Calculated properties

| crystal | space group | system | theory | remark | result |
|---|---|---|---|---|---|
| H adsorbed on clean Al(111), coverage 14.5 nm⁻² | - | reaction H(g) → H(surface), lateral cell area of 0.83 nm² | rev-vdW-DF2//r²SCAN+rVV10 | r2SCAN+rVV10 missed its lab check; a rebuilt layer, which a real surface needn't reach | coverage-averaged reaction energy, 0 → this coverage -2.36 eV |
| m-zirconium dioxide | - | Rh at the Zr position, N↑ − N↓ equivalent to 1 μB at q = -4 and 0 μB at q = -5, higher-lying local minimum at q = -5 | HISS | one charge is never the lowest (negative U); it has rearranged away from the named sites; a lower electronic state was found; one vibration describes it poorly; such barriers missed their lab check, and real ones can be far lower | ΔE$_b$ for electron capture, q = -4 (classical, from potential energy curves along the configuration coordinate) 0.45 eV; Marcus barrier for conduction-band electron capture by the -4 charge state 0.33 eV |
| amorphous InGaZnO4 (cooled at 3 K/ps) | - | Zn atom (bonded to 6 O at 2.04 to 2.46 Å), defect-free, quenched sample 8 | DFT-r2SCAN | such values missed their lab check; a learned potential made the glass | nuclear quadrupole coupling constant C_Q of ⁶⁷Zn -12.9 MHz; quadrupolar asymmetry parameter η$_Q$ 0.87 |
| amorphous Al2O3 on amorphous InGaZn4O7 | - | model's 7 Ga atoms bonded to four O in the amorphous InGaZn4O7 in a stack | PBEsol on HSE06 geometries | atoms' shifts narrowly missed their lab check; one small model of the interface | avg. initial-state Ga 2p CLS vs. mean BE in the a-InGaZn$_4$O$_7$ interior 0.14 eV; minimum initial-state Ga 2p core-level shift relative to the mean line inside the amorphous InGaZn$_4$O$_7$ -0.25 eV; maximum Ga 2p binding-energy shift in the initial-state approximation, referenced to the mean in the amorphous InGaZn$_4$O$_7$ interior 0.72 eV |
| gas-phase reaction AlF(OH)2 → Al(OH)2 + F | - | - | r²SCAN-D4//PBE0-D3(BJ) | not checked against measurements | bond dissociation enthalpy at 298 K 638.6 kJ/mol |
| single Cu atom on suspended single-layer 1T-TiS$_2$ with one V_S in the top face | - | initial adsorption site, atom arriving from below | r²SCAN+rVV10 | - | q$_{Bader}$(Cu) 0.43 e; atomic moment of copper by Hirshfeld analysis 0.00 Bohr magnetons; M$_{tot}$ 3 Bohr magnetons; shortest Cu–S interatomic distance 2.13 Å; shortest Cu–Ti interatomic distance 2.77 Å |
| palladium monogermanide | Pnma | glide by [010] on the (101) slip plane, spacing of the two atomic layers either side of the cut: 1.60 Å, lattice constants in the order b < a < c | PBEsol on r²SCAN geometries | not checked against measurements | unstable stacking-fault energy, relaxed only along the normal 992 mJ/m² |
| Sn on the Al site at the Σ3 (112)[1-10] symmetric tilt grain boundary of CsCl-type RuAl | - | solute concentration per unit boundary area: 4.59 nm⁻² | r²SCAN + Landauer transport | this method missed its lab check on pure metals' clean boundaries; the functionals differ widely on the added resistance; may not be converged | increase in resistance-area product over the clean boundary 0.018 fΩ m²; RA 0.673 fΩ m²; mean electron reflection probability 47.9 %; conductance per area from the Landauer formula 0.7122 ×10¹⁵ S/m² |
| amorphous oxide of In and Zn in the atomic ratio 1:1 | - | O atom (bonded to 2 In and 2 Zn; 3.40 Å from the defect) at interstitial H (charge -1; as a hydroxyl; nearest metals In at 2.7 Å, In at 2.7 Å, In at 2.9 Å, In at 3.1 Å and Zn at 3.1 Å) | DFT-r2SCAN | not checked against measurements; a learned potential made the glass; it may ionize in a larger cell; metals trap two of the electrons, and in HSE06 such forms are almost never as stable as charge +1; includes a lasting rearrangement of the glass; without the cell's charged background, about 0.2 eV higher per unit of positive charge; with the core hole its sign may differ | initial-state O 1s core-level shift (CLS) from the mean O binding energy in the defect-free film 0.10 eV; ΔE$_B$(O 1s, initial state) with respect to the same site in the defect-free cell 0.15 eV |
| gas-phase dissociation ZnMe(dmp) → Zn(dmp) + CH3 | - | dmp: 3-dimethylaminopropyl | PBE0-D3(BJ)//ωB97X-D3(BJ) | not checked against measurements | BDE at 0 K 3.07 eV |
| Ru(cyclo[CCHCHCHCHCH])(tmm) adsorbed on Ru(0001) | - | tmm: trimethylenemethane | RPBE//rev-vdW-DF2 | the same calculation in rev-vdW-DF2 missed its lab check | E$_f$ [reference phases: Ru(s), CH$_4$(g), H$_2$(g)] 12.10 eV |
| reaction Mo(N(CH3)2)4* → Mo(N(CH3)2)3* + N(CH3)2* on Mo(110) precovered with 9.1 NH per nm² | - | simulation cell of 1.75 nm² in the surface plane | RPBE//rev-vdW-DF2 | the layer rearranges into a higher form than its reference, and a lower one may exist; the barrier may be too high, as the path starts above the reactants' lowest state; the reactant is unbound in this method, so this means little | forward activation barrier from the adsorbed reactant 0.85 eV |
| hafnon (hafnium silicate) | - | Si vacancy, net magnetization 3 μB (q = +1), 2 μB (q = 0) | HISS | the same atoms are lower as another defect; the spin is unsure; such barriers missed their lab check, and real ones can be far lower | Marcus barrier for hole capture in charge state 0 0.06 eV |
| anatase polymorph of TiO$_2$ doped substitutionally with 1 Nd (for Ti) and interstitially with 1 H per 8 formula units | - | stress-free P1 structure, lowest-energy arrangement identified | DFT-PBEsol | not checked against measurements | lowest zone-center optical phonon frequency of the 25-atom cell without LO-TO splitting 59 cm⁻¹; highest optic-mode wavenumber at the Brillouin-zone centre (cell of 25 atoms, LO–TO splitting omitted) 3296 cm⁻¹ |
| Cu(100), with half a layer of Cl in fourfold hollows (c(2×2)) | - | reaction BuSH → SBu* + H* (by S-H scission, on the surface's metal atoms; BuSH = butanethiol), A = 1.01 nm², P = 10 Pa | transition-state theory on rev-vdW-DF2//r²SCAN+rVV10 | this method missed its lab check on sticking probabilities; assumes that the H is carried off; other bonds change too; with estimated vibrations | log10 of the net rate per site in s⁻¹ at 150 °C, for this reaction in the absence of competing ones -15.3; log10 of the net rate per site in s⁻¹ at 250 °C, for this reaction in the absence of competing ones -12.6; log10 of the net rate per site in s⁻¹ at 350 °C, for this reaction in the absence of competing ones -10.8; log10 of the net rate per site in s⁻¹ at 450 °C, for this reaction in the absence of competing ones -9.5 |
| wurtzite AlN co-doped with Mg (4.17% of cation sites) and Hf (4.17% of cation sites) | - | single-domain, fully relaxed Al$_{44}$Mg$_2$Hf$_2$N$_{48}$ supercell, one special quasi-random structure | r²SCAN+rVV10 | not checked against measurements | e33 1.70 C/m2; e31 -0.63 C/m2; e15 -0.31 C/m2; e31,f piezoelectric coefficient of a substrate-clamped film -1.20 C/m2 |
| gaseous BF3(NCMe)⁺ | - | doublet, in loosely held pieces, cation of: (acetonitrile)trifluoroboron | ωB97X-D3(BJ) | - | q$_{Hirshfeld}$(B) 0.47 e; least positive Hirshfeld partial charge among the fluorine atoms -0.11 e; highest q$_{Hirshfeld}$ among the F atoms -0.10 e; Hirshfeld spin on B 0.00; lowest Hirshfeld atomic spin density among the F atoms 0.00; maximum Hirshfeld N$_α$ − N$_β$ on one F atom 0.08 |
| amorphous In-Ga-Zn oxide (In:Ga:Zn = 1:2:1) | - | O atom (bonded to 1 Ga and 2 Zn at 1.83 to 1.98 Å), defect-free, quenched sample 3 | DFT-r2SCAN | such values missed their lab check; a learned potential made the glass | ¹⁷O quadrupolar coupling constant C_Q -3.12 MHz; quadrupolar asymmetry parameter η$_Q$ 0.59 |
| oxygen vacancy complexed with NH in the vicinity of the SiO$_2$/InGaZnO$_4$ interface (both amorphous, model 2) | - | 0.5 Å from interface 2 on the amorphous InGaZnO$_4$ side | TASK | one site in one model; one charge is only metastable; the glass itself may hold the carrier; the passivant doesn't stay bonded at the defect; the same calculation in HSE06 missed its lab check | +2/+1 trap level above the valence band edge of amorphous InGaZnO$_4$ -0.01 eV; +2/0 trap level above the valence band edge of amorphous InGaZnO$_4$ -0.01 eV; +1/0 trap level above the valence band edge of amorphous InGaZnO$_4$ -0.01 eV |
| α-aluminum oxide | R-3c | Ir at the Al position, net magnetization 1 μB (q = -3), 0 μB (q = -4) | DFT-r2SCAN | one charge is never the lowest (negative U); an unsure charge correction; one vibration describes it poorly; such values missed their lab check | dimensionless Huang–Rhys coupling constant S for the defect relaxing in charge state -3 from its charge -4 geometry 54; effective vibrational energy ħΩ of the charge -3 state along the -3/-4 configuration coordinate 28 meV; dimensionless Huang–Rhys coupling constant S for the defect relaxing in charge state -4 from its charge -3 geometry 44; effective vibrational energy ħΩ of the charge -4 state along the -3/-4 configuration coordinate 36 meV; free-to-bound emission linewidth at 0 K (hole capture in charge state -4) 0.53 eV |
| amorphous Ga2O3 | - | O atom (bonded to 2 Ga; to 3 Ga without the defect; 1.59 Å from the defect) at interstitial H (charge -1; as a hydroxyl; nearest metals Ga at 2.2 Å, Ga at 2.7 Å, Ga at 3.0 Å, Ga at 3.2 Å and Ga at 3.3 Å) | LAK on r²SCAN geometries | such values missed their lab check; a learned potential made the glass; metals trap two of the electrons, and in HSE06 such forms are almost never as stable as charge +1; includes a lasting rearrangement of the glass | ¹⁷O quadrupolar coupling constant C_Q 4.19 MHz |
| amorphous oxide of In and Zn in the atomic ratio 1:3 | - | O atom (bonded to 4 Zn; to 1 In and 3 Zn without the defect; 3.88 Å from the defect) at an O vacancy (charge +2; the missing O was bonded to 1 In and 3 Zn; nearest metals Zn at 2.0 Å, Zn at 2.3 Å, In at 2.6 Å, Zn at 2.7 Å and Zn at 3.3 Å) | DFT-r2SCAN | such values missed their lab check; a learned potential made the glass | ¹⁷O quadrupolar coupling constant C_Q -3.04 MHz; quadrupolar asymmetry parameter η$_Q$ 0.33 |
| InMe3 adsorbed on TiN(111), with a full layer of NH in the places of the next N | - | undissociated, 1.08 molecules/nm² | r²SCAN+rVV10 | an idealized termination | shortest In_ads–N_surf bond distance 2.55 Å; largest adsorption-induced change in In-C bond length 0.030 Å |
| amorphous Si3N4 with 4.3 NH2 and 4.3 NH per nm² | - | MoCl5 adsorbed on a full inhibitor layer of HCOOH (bound by HCOOH + NH2* → CHO2* + NH3; 4.3 per nm²), less one molecule per cell,, 1.16 nm² cell | r²SCAN+rVV10 | not checked against measurements; one patch of a glass that a learned potential made; the slab has a lower form | E$_{ads}$ of the molecule (negative = bound) -1.28 eV |
| LaF$_3$ (0001) | - | ligand transfer F* + Hacac → acac* + HF, which hands acac to a top La atom (originally bonded to 9 F), lateral cell area of 1.33 nm² | HSE06-D3(BJ)//r²SCAN+rVV10 | not checked against measurements; other bonds change too | energy of the adsorbed products relative to the separated reactants, before desorption -0.55 eV |
| α-quartz silica | P3$_2$21 | F at the O position neighboring P at the Si position, charge -1, spin 1/2, about C1 symmetry, nucleus: P with 3 O at 1.62 to 1.74 Å and 1 Si at 2.47 Å, part of the defect and with the most spin | PBEsol on HSE06 geometries | this charge is never the stable one | net unpaired spin inside the atomic Voronoi polyhedron 0.387 electrons |
| amorphous In-Ga-Zn-O (In:Ga:Zn = 1:3:6) | - | O atom (bonded to 2 In and 2 Zn; 2.92 Å from the defect) at an O vacancy holding one H (charge +1; as H on metal; the missing O was bonded to 2 In, 1 Ga and 1 Zn; nearest metals In at 1.8 Å, Zn at 2.2 Å, Ga at 2.2 Å, In at 2.5 Å and Zn at 3.4 Å) | DFT-r2SCAN | such values missed their lab check; a learned potential made the glass; includes a lasting rearrangement of the glass | ¹⁷O quadrupolar coupling constant C_Q -1.04 MHz; quadrupolar asymmetry parameter η$_Q$ 0.73 |
| gas-phase reaction TaBr5 + SiH4 → TaHBr4 + SiH3Br | - | - | ωB97M(2)//PBE0-D3(BJ) | not checked against measurements | Δ‡H (one step, 298 K, from separated reactants) 71.1 kJ/mol |
| SiMe3(NMe2) adsorbed on amorphous HfO2 with 6.7 F per nm² | - | undissociated, 0.84 molecules/nm² | HSE06-D3//r²SCAN+rVV10 | not checked against measurements; one small patch, and a learned potential made the glass; the surface is metastable, as it has a lower form | adsorption energy (negative if bound) -1.67 eV |
| 4H-silicon carbide | P6$_3$mc | Sb$_{\mathrm{i}}$ diffusion, path: the lowest for long-range travel within one plane, charge +3 | DFT-r2SCAN | not checked against measurements | migration barrier 3.93 eV |
| gaseous SiH(NsBu2) | - | name: (di-sec-butylamido)hydridosilicon | ωB97M-V//ωB97X-D3(BJ) | - | Si 3p weight in the hole orbital created by vertical ionization 52 %; Si 3s weight in the hole orbital created by vertical ionization 27 %; H 1s weight in the hole orbital created by vertical ionization 14 %; RMS radius of the orbital vacated by vertical ionization 1.7 Å |
| aqueous cleavage of the Ga-O bond of Ga(OH)2(H2O)-OSn(OH)3 (a cluster model of an oxide of In, Ga, Zn or Sn, such as IGZO or ITO) by oxalic acid | - | 1 M etchant, 3 more waters treated explicitly, bond from the metal to the incoming group forms first | PBE0-D3(BJ)/SMD//B3LYP-D4 | this method missed its lab check; includes the metal's uptake of water; the metal may hold too few waters; forms with a further bridge, which can be much lower, were left out | Gibbs energy change ΔG for forming the prereaction complex from the separated reactants at 25 °C -68.3 kJ/mol; ΔG of TS1 for Ga-O bond formation at 25 °C with respect to the separate reactants -57.5 kJ/mol; ΔG of the first intermediate (bond unbroken, new non-aqua ligand on the metal) vs. separated reactants at 25 °C -72.0 kJ/mol; free energy of the second transition state (formation of the Ga–O bond) relative to the isolated reactants at 25 °C -55.7 kJ/mol; relative free energy of the bond-intact second intermediate bearing a new non-aqua ligand on the metal (25 °C, sum of isolated reactants set to zero) -114.4 kJ/mol; Gibbs free energy of TS3 (Ga-O bond cleavage) relative to the separated reactants at 25 °C -58.8 kJ/mol |